Computed values

| compound | space group | functional | result |
|---|---|---|---|
| U3Ir3Sb4 | I-43d | r2SCAN | total magnetic moment per atom 0.24 Bohr magnetons per atom |
| Sc6MgIn5 | Immm | r2SCAN | elastic constant C44 68.6 GPa; elastic constant C55 6.4 GPa; elastic constant C66 69.0 GPa |
| Mg2TiTa2O8 | C2/c | r2SCAN+U | electron m* at 36° relative to the a–b plane normal 2.5 m₀; electron effective mass along an axis tilted 21 degrees from [10−1] 4.2 m₀; m_e* along b 11 m₀ |
| TaSe2 | Fmm2 | HSE06 | highest Ta on-site moment magnitude within atom-centered spheres 0.45 μB |
| BaCo4Sb2O12 | I4/m | r2SCAN+U | electron effective mass m_n* (density of states) 6.0 m₀; conduction-band effective DOS at 300 K 3.6e+20 cm^-3; splitting between the lowest and second-lowest conduction bands 0.00 eV; effective hole mass 13 m₀; hole DOS mass m_dh 16 m₀; 300 K effective density of valence-band states N_V 1.6e+21 cm^-3 |
| BiScO3 | R-3 | r2SCAN | elastic constant C11 220 GPa; elastic constant C12 124 GPa; elastic constant C13 75.7 GPa; elastic constant C33 128 GPa; elastic constant C44 51.7 GPa; elastic constant C14 -12.3 GPa |
| Ru2Pt3 | R-3m | r2SCAN | formation energy from the elements -0.01 eV/atom |
| MgTi3N | Pm-3m | r2SCAN | Drude plasma frequency 3.25 eV; Fermi-surface rms average of v_F 3.18 ×10⁵ m/s; interconnect figure of merit ρλ 14.9 ×10⁻¹⁶ Ω m² |
| Ti4CBi2N | P-3m1 | r2SCAN | optical dielectric constant (real part, 633 nm) -2.8; imaginary part of the relative permittivity at 633 nm 17 |
| Fe2VGa | P4/mmm | r2SCAN | Fe 3d PDOS at E_F (states/eV/Fe atom) 0.56; V 3d PDOS at E_F (states/eV/V atom) 0.28; Ga 4s PDOS at E_F (states/eV/Ga atom) 0.007; Ga 4p PDOS at E_F (states/eV/Ga atom) 0.053 |
| CoInZrS3 | Cmcm | r2SCAN | magnitude of C_Q(In) 34.6 MHz; highest In NQR frequency 5.72 MHz; electric field gradient V_zz at Zr 1.74 ×10²¹ V/m²; asymmetry parameter of the electric field gradient at Zr 0.35; magnitude of C_Q(Zr) 7.42 MHz; highest Zr NQR frequency 2.18 MHz |
| Ba2Cm(BO3)2Cl | P21/m | r2SCAN shifted to the HSE06 gap | n(0) 1.76; ε_inf 3.08; optical constant n at 589 nm 1.78; long-wavelength Δn 0.062; birefringence value (Δn) at λ = 589 nm 0.065; Abbe number 54 |
| Ba2Zn2GeSi | P4mm | r2SCAN | optical dielectric constant (real part, 633 nm) 16; imaginary part of the relative permittivity at 633 nm 24 |
| Au6ZnSb | C2/m | r2SCAN | D(E_F) with spin-orbit interaction 0.30 per eV per atom |
| YAgMnCl6 | P-31c | r2SCAN+U+rVV10 shifted to the HSE06 gap | direct absorption edge (α = 1 μm⁻¹) 4.80 eV; computed energy difference ΔE (absorption onset minus band gap) 0.24 eV; direct absorption edge (α = 10 μm⁻¹) 5.26 eV; direct contribution to the absorption coefficient at 589 nm 0.00 per μm; ideal solar cell efficiency for a 0.5 μm thick absorber with direct absorption only 0.0 % |
| Ba2AgAl7 | P-4m2 | r2SCAN | computed band gap E_g 0.00 eV |
| Y3Sb2Te | P-3m1 | r2SCAN+rVV10 | atomic volume 29.4 Å3/atom |
| Na2Eu2Ti3O10 | I4/mmm | r2SCAN | number of electrons in occupied 5d states per Eu atom 1.0; centre of gravity of the occupied Eu 5d states with respect to the Fermi energy -3.16 eV; number of electrons in occupied 4f states per Eu atom 6.3; centre of gravity of the occupied Eu 4f states with respect to the Fermi energy -1.18 eV; number of electrons in occupied 3d states per Ti atom 2.0; centre of gravity of the occupied Ti 3d states with respect to the Fermi energy -3.47 eV |
| Y3Ni2Si2 | Immm | r2SCAN | atomic volume 20.1 Å3/atom |
| HfTiAl6 | P4/mmm | r2SCAN | interband imaginary permittivity ε″ at 3 eV 17; interband imaginary permittivity ε″ at 5 eV 13 |
| Ta4GaC2P | P-6m2 | r2SCAN | unscreened intraband plasma energy 4.72 eV; smallest principal value of unscreened ħω_p 2.79 eV; lowest-energy plasmon 21.79 eV; solar-weighted absorptance of an optically thick sample 44 %; visible light transmission (VLT) through a 10 nm film 26 %; width of the hyperbolic frequency range 0.00 eV |
| SrPbBr4 | P2/m | r2SCAN+rVV10 | electron band mass 0.82 m₀ |
| Eu2TeI2 | R-3m | r2SCAN+rVV10 | electric field gradient V_zz at Eu 0.51 ×10²¹ V/m²; asymmetry parameter of the electric field gradient at Eu 0.00; magnitude of C_Q(Eu) 11.0 MHz; highest Eu NQR frequency 3.31 MHz; electric field gradient V_zz at Te -0.71 ×10²¹ V/m²; asymmetry parameter of the electric field gradient at Te 0.00 |
| Sc2Mg3Au2Zn | P-4m2 | r2SCAN | computed band gap E_g 0.00 eV |